DFT results

isolated Ti⁰–Xe⁰ atom pair, lowest-energy electronic solution found
functional: scalar-relativistic r2SCAN
highest occupied one-electron energy level at an internuclear separation of 0.6 Å: -2.11 eV
highest occupied one-electron energy level at an internuclear separation of 0.7 Å: -3.27 eV
highest occupied one-electron energy level at an internuclear separation of 0.8 Å: -4.06 eV
highest occupied one-electron energy level at an internuclear separation of 0.9 Å: -4.30 eV
highest occupied one-electron energy level at an internuclear separation of 1 Å: -3.66 eV
highest occupied one-electron energy level at an internuclear separation of 1.1 Å: -3.45 eV

isolated Mg⁰–Rh⁰ atom pair, lowest-energy electronic solution found
functional: scalar-relativistic r2SCAN
highest occupied one-electron energy level at an internuclear separation of 0.5 Å: -4.67 eV
highest occupied one-electron energy level at an internuclear separation of 0.6 Å: -5.02 eV
highest occupied one-electron energy level at an internuclear separation of 0.7 Å: -5.41 eV
highest occupied one-electron energy level at an internuclear separation of 0.8 Å: -4.02 eV
highest occupied one-electron energy level at an internuclear separation of 0.9 Å: -3.49 eV
highest occupied one-electron energy level at an internuclear separation of 1 Å: -3.31 eV

pair of neutral Be atoms in vacuum, lowest-energy electronic solution found
functional: scalar-relativistic r2SCAN
highest occupied one-electron energy level at an internuclear separation of 2 Å: -4.49 eV
highest occupied one-electron energy level at an internuclear separation of 2.2 Å: -4.61 eV

isolated Sn⁰–Re⁰ atom pair, lowest-energy electronic solution found
functional: scalar-relativistic r2SCAN
highest occupied one-electron energy level at an internuclear separation of 0.9 Å: -5.60 eV
highest occupied one-electron energy level at an internuclear separation of 1 Å: -5.56 eV
highest occupied one-electron energy level at an internuclear separation of 1.1 Å: -5.37 eV
highest occupied one-electron energy level at an internuclear separation of 1.2 Å: -5.19 eV
highest occupied one-electron energy level at an internuclear separation of 1.3 Å: -4.95 eV
highest occupied one-electron energy level at an internuclear separation of 1.4 Å: -4.71 eV

isolated Te⁰–Cs⁰ atom pair, lowest-energy electronic solution found
functional: scalar-relativistic r2SCAN
highest occupied one-electron energy level at an internuclear separation of 0.8 Å: -3.67 eV
highest occupied one-electron energy level at an internuclear separation of 0.9 Å: -3.63 eV
highest occupied one-electron energy level at an internuclear separation of 1 Å: -2.88 eV
highest occupied one-electron energy level at an internuclear separation of 1.1 Å: -2.20 eV
highest occupied one-electron energy level at an internuclear separation of 1.2 Å: -2.23 eV
highest occupied one-electron energy level at an internuclear separation of 1.3 Å: -2.08 eV

isolated Ti⁰–Ru⁰ atom pair, lowest-energy electronic solution found
functional: scalar-relativistic r2SCAN
highest occupied one-electron energy level at an internuclear separation of 0.25 Å: -7.36 eV
highest occupied one-electron energy level at an internuclear separation of 0.3 Å: -5.90 eV
highest occupied one-electron energy level at an internuclear separation of 0.35 Å: -5.88 eV
highest occupied one-electron energy level at an internuclear separation of 0.4 Å: -4.92 eV
highest occupied one-electron energy level at an internuclear separation of 0.45 Å: -4.06 eV
highest occupied one-electron energy level at an internuclear separation of 0.5 Å: -2.03 eV

an isolated pair of neutral S and Ag atoms, lowest electronic state found
functional: scalar-relativistic r2SCAN
highest occupied one-electron energy level at an internuclear separation of 1.2 Å: -5.78 eV
highest occupied one-electron energy level at an internuclear separation of 1.3 Å: -5.66 eV
highest occupied one-electron energy level at an internuclear separation of 1.4 Å: -5.59 eV
highest occupied one-electron energy level at an internuclear separation of 1.5 Å: -5.54 eV
highest occupied one-electron energy level at an internuclear separation of 1.6 Å: -5.51 eV
highest occupied one-electron energy level at an internuclear separation of 1.8 Å: -5.46 eV

isolated Co⁰–Tc⁰ atom pair, lowest-energy electronic solution found
functional: scalar-relativistic r2SCAN
highest occupied one-electron energy level at an internuclear separation of 0.25 Å: -2.51 eV
highest occupied one-electron energy level at an internuclear separation of 0.3 Å: -4.51 eV
highest occupied one-electron energy level at an internuclear separation of 0.35 Å: -3.06 eV
highest occupied one-electron energy level at an internuclear separation of 0.4 Å: -3.77 eV
highest occupied one-electron energy level at an internuclear separation of 0.45 Å: -4.10 eV
highest occupied one-electron energy level at an internuclear separation of 0.5 Å: -4.17 eV

isolated Na⁰–Rh⁰ atom pair, lowest-energy electronic solution found
functional: scalar-relativistic r2SCAN
highest occupied one-electron energy level at an internuclear separation of 0.2 Å: -3.74 eV
highest occupied one-electron energy level at an internuclear separation of 0.25 Å: -3.57 eV
highest occupied one-electron energy level at an internuclear separation of 0.3 Å: -3.78 eV
highest occupied one-electron energy level at an internuclear separation of 0.35 Å: -3.94 eV
highest occupied one-electron energy level at an internuclear separation of 0.4 Å: -4.17 eV
highest occupied one-electron energy level at an internuclear separation of 0.45 Å: -5.94 eV

isolated Pd⁰–Tl⁰ atom pair, lowest-energy electronic solution found
functional: scalar-relativistic r2SCAN
highest occupied one-electron energy level at an internuclear separation of 0.9 Å: -5.33 eV
highest occupied one-electron energy level at an internuclear separation of 1 Å: -6.41 eV
highest occupied one-electron energy level at an internuclear separation of 1.1 Å: -5.91 eV
highest occupied one-electron energy level at an internuclear separation of 1.2 Å: -5.56 eV
highest occupied one-electron energy level at an internuclear separation of 1.3 Å: -4.27 eV
highest occupied one-electron energy level at an internuclear separation of 1.4 Å: -3.61 eV

isolated Se⁰–Nb⁰ atom pair, lowest-energy electronic solution found
functional: scalar-relativistic r2SCAN
highest occupied one-electron energy level at an internuclear separation of 0.7 Å: -3.31 eV
highest occupied one-electron energy level at an internuclear separation of 0.8 Å: -3.30 eV
highest occupied one-electron energy level at an internuclear separation of 0.9 Å: -3.33 eV
highest occupied one-electron energy level at an internuclear separation of 1 Å: -3.45 eV
highest occupied one-electron energy level at an internuclear separation of 1.1 Å: -3.44 eV
highest occupied one-electron energy level at an internuclear separation of 1.2 Å: -3.36 eV

an isolated pair of neutral P and Ta atoms, lowest electronic state found
functional: scalar-relativistic r2SCAN
highest occupied one-electron energy level at an internuclear separation of 0.25 Å: -5.20 eV
highest occupied one-electron energy level at an internuclear separation of 0.3 Å: -5.56 eV
highest occupied one-electron energy level at an internuclear separation of 0.35 Å: -6.03 eV
highest occupied one-electron energy level at an internuclear separation of 0.4 Å: -4.92 eV
highest occupied one-electron energy level at an internuclear separation of 0.45 Å: -4.01 eV
highest occupied one-electron energy level at an internuclear separation of 0.5 Å: -4.75 eV